{"compound": "amorphous In-Ga-Zn oxide (In:Ga:Zn = 3:2:1)", "system": "O atom (bonded to 3 In; 2.95 Å from the defect) at an O vacancy holding one H (charge +1; as H on metal; the missing O was bonded to 1 In, 2 Ga and 1 Zn; nearest metals Ga at 1.9 Å, In at 2.4 Å, Zn at 2.5 Å, Ga at 2.6 Å and Ga at 3.5 Å)", "method": "r²SCAN", "remark": "not checked against measurements; a learned potential made the glass; without the cell's charged background, about 0.2 eV higher per unit of positive charge; with the core hole its sign may differ", "initial-state ΔBE(O 1s) vs. the O mean in the defect-free film [eV]": -0.08, "initial-state O 1s core-level shift (CLS) from the same atom's binding energy in the pristine structure [eV]": -0.14}
{"compound": "Ga-Zn-O in the amorphous phase (Ga:Zn at. ratio 1:5)", "system": "O atom (bonded to 4 Zn; 3.14 Å from the defect) at an O vacancy holding two H (charge 0; as two H on metals; the missing O was bonded to 1 Ga and 3 Zn; nearest metals Ga at 1.8 Å, Zn at 2.0 Å, Zn at 2.7 Å, Zn at 2.8 Å and Zn at 3.1 Å)", "method": "r²SCAN", "remark": "not checked against measurements; a learned potential made the glass; with the core hole its sign may differ", "initial-state ΔBE(O 1s) vs. the O mean in the defect-free film [eV]": 0.57, "initial-state O 1s core-level shift (CLS) from the same atom's binding energy in the pristine structure [eV]": 0.21}
{"compound": "In-Ga-O in the amorphous phase (In:Ga at. ratio 2:1)", "system": "O atom (bonded to 3 In and 1 Ga; 3.92 Å from the defect) at interstitial H (charge +1; as a hydroxyl; nearest metals In at 2.6 Å, In at 2.8 Å, In at 2.8 Å, Ga at 3.3 Å and In at 3.6 Å)", "method": "r²SCAN", "remark": "not checked against measurements; a learned potential made the glass; without the cell's charged background, about 0.2 eV higher per unit of positive charge; with the core hole its sign may differ", "initial-state ΔBE(O 1s) vs. the O mean in the defect-free film [eV]": 0.02, "initial-state O 1s core-level shift (CLS) from the same atom's binding energy in the pristine structure [eV]": 0.04}
{"compound": "a-InGaZnO (In:Ga:Zn = 5:1:3)", "system": "O atom (bonded to 3 In and 1 Zn; 3.71 Å from the defect) at interstitial H (charge -1; as H on metal; nearest metals Zn at 1.7 Å, In at 1.9 Å, In at 2.7 Å, In at 3.3 Å and Ga at 3.3 Å)", "method": "r²SCAN", "remark": "not checked against measurements; a learned potential made the glass; usually not the lowest form at this charge; without the cell's charged background, about 0.2 eV higher per unit of positive charge; with the core hole its sign may differ", "initial-state ΔBE(O 1s) vs. the O mean in the defect-free film [eV]": 0.18, "initial-state O 1s core-level shift (CLS) from the same atom's binding energy in the pristine structure [eV]": -0.01}
{"compound": "Ga-Zn-O in the amorphous phase (Ga:Zn at. ratio 2:1)", "system": "O atom (bonded to 1 Ga and 2 Zn; 3.74 Å from the defect) at an O vacancy (charge 0; the missing O was bonded to 2 Ga and 1 Zn; nearest metals Ga at 1.5 Å, Ga at 1.6 Å, Zn at 1.6 Å, Zn at 3.7 Å and Ga at 3.8 Å)", "method": "r²SCAN", "remark": "not checked against measurements; a learned potential made the glass; with the core hole its sign may differ", "initial-state ΔBE(O 1s) vs. the O mean in the defect-free film [eV]": -0.22, "initial-state O 1s core-level shift (CLS) from the same atom's binding energy in the pristine structure [eV]": 0.02}
{"compound": "a-InGaZnO (In:Ga:Zn = 10:1:1)", "system": "O atom (bonded to 3 In and 1 Zn; 2.86 Å from the defect) at an O vacancy (charge +2; the missing O was bonded to 4 In; nearest metals In at 2.1 Å, In at 2.4 Å, In at 2.4 Å, In at 2.7 Å and In at 3.6 Å)", "method": "r²SCAN", "remark": "not checked against measurements; a learned potential made the glass; without the cell's charged background, about 0.2 eV higher per unit of positive charge; with the core hole its sign may differ", "initial-state ΔBE(O 1s) vs. the O mean in the defect-free film [eV]": -0.09, "initial-state O 1s core-level shift (CLS) from the same atom's binding energy in the pristine structure [eV]": 0.31}
{"compound": "In-Zn-O in the amorphous phase (In:Zn at. ratio 5:1)", "system": "O atom (bonded to 4 In; 3.18 Å from the defect) at an O vacancy holding one H (charge +1; as H on metal; the missing O was bonded to 3 In; nearest metals In at 1.9 Å, In at 2.0 Å, In at 2.1 Å, In at 3.6 Å and In at 3.7 Å)", "method": "r²SCAN", "remark": "not checked against measurements; a learned potential made the glass; without the cell's charged background, about 0.2 eV higher per unit of positive charge; with the core hole its sign may differ", "initial-state ΔBE(O 1s) vs. the O mean in the defect-free film [eV]": 0.42, "initial-state O 1s core-level shift (CLS) from the same atom's binding energy in the pristine structure [eV]": -0.05}
{"compound": "Ga-Zn-O in the amorphous phase (Ga:Zn at. ratio 1:1)", "system": "O atom (bonded to 1 Ga and 2 Zn; 3.76 Å from the defect) at an O vacancy (charge 0; the missing O was bonded to 1 Ga and 3 Zn; nearest metals Zn at 1.4 Å, Zn at 1.8 Å, Zn at 2.1 Å, Ga at 2.2 Å and Ga at 3.5 Å)", "method": "r²SCAN", "remark": "not checked against measurements; a learned potential made the glass; with the core hole its sign may differ", "initial-state ΔBE(O 1s) vs. the O mean in the defect-free film [eV]": -0.44, "initial-state O 1s core-level shift (CLS) from the same atom's binding energy in the pristine structure [eV]": 0.03}
{"compound": "amorphous In-Ga-Zn oxide (In:Ga:Zn = 1:2:1)", "system": "O atom (bonded to 1 In, 1 Ga and 1 Zn; 2.28 Å from the defect) at an O vacancy with one H 3.9 Å away (charge -1; as H on metal; the missing O was bonded to 2 Ga and 1 Zn; the metals nearest to the vacant site are Ga at 1.3 Å, Ga at 2.1 Å, In at 2.1 Å, Ga at 3.3 Å and Ga at 3.4 Å)", "method": "r²SCAN", "remark": "not checked against measurements; a learned potential made the glass; metals trap two of the electrons, and in HSE06 such forms are almost never as stable as charge +1; without the cell's charged background, about 0.2 eV higher per unit of positive charge; with the core hole its sign may differ", "initial-state ΔBE(O 1s) vs. the O mean in the defect-free film [eV]": -0.30, "initial-state O 1s core-level shift (CLS) from the same atom's binding energy in the pristine structure [eV]": -0.37}
{"compound": "a-InGaZnO (In:Ga:Zn = 1:3:6)", "system": "O atom (bonded to 3 In and 1 Zn; 3.78 Å from the defect) at an O vacancy holding one H (charge -1; as H on metal; the missing O was bonded to 1 Ga and 3 Zn; nearest metals Zn at 1.5 Å, Ga at 1.7 Å, Zn at 2.0 Å, Zn at 2.3 Å and Ga at 3.5 Å)", "method": "r²SCAN", "remark": "not checked against measurements; a learned potential made the glass; metals trap two of the electrons, and in HSE06 such forms are almost never as stable as charge +1; without the cell's charged background, about 0.2 eV higher per unit of positive charge; with the core hole its sign may differ", "initial-state ΔBE(O 1s) vs. the O mean in the defect-free film [eV]": -0.29, "initial-state O 1s core-level shift (CLS) from the same atom's binding energy in the pristine structure [eV]": -0.13}
{"compound": "In-Ga-O in the amorphous phase (In:Ga at. ratio 1:5)", "system": "O atom (neighbours Ga at 1.88 Å (which has 5 O), Ga at 1.88 Å (5 O), Ga at 1.97 Å (5 O)), defect-free, quenched sample 4", "method": "r²SCAN", "remark": "not checked against measurements; a learned potential made the glass", "initial-state ΔBE(O 1s) vs. the O mean in the defect-free film [eV]": -0.23}
{"compound": "a-InGaZnO (In:Ga:Zn = 4:1:1)", "system": "O atom (bonded to 2 In, 1 Ga and 1 Zn; 3.59 Å from the defect) at interstitial H (charge -1; as H on metal; nearest metals In at 1.9 Å, In at 2.0 Å, In at 2.7 Å, In at 2.9 Å and In at 3.5 Å)", "method": "r²SCAN", "remark": "not checked against measurements; a learned potential made the glass; usually not the lowest form at this charge; without the cell's charged background, about 0.2 eV higher per unit of positive charge; with the core hole its sign may differ", "initial-state ΔBE(O 1s) vs. the O mean in the defect-free film [eV]": -0.03, "initial-state O 1s core-level shift (CLS) from the same atom's binding energy in the pristine structure [eV]": 0.06}